Computed values

Calculations on Nd3UO6Cl3 (space group P63/m) with r2SCAN yield a rigidity modulus of 45.7 GPa, a tensile modulus of 117 GPa, a Poisson's ratio ν of 0.29, a density of 6.81 g/cc, a bulk modulus (K) of 90.2 GPa and a universal anisotropy factor AU of 0.27.